DFT results

Compound & Space group & System & Functional & Magnetic moment [Bohr magnetons per atom] \\
\hline
C1 Fe3 Pd1 & Pm-3m, No. 221 & - & rVV10 & 1.3 \\
Fe1 Mg1 O4 & Pnc2, No. 30 & on the lattice of MgRuO4 & DFT (r2SCAN) & 0.3 \\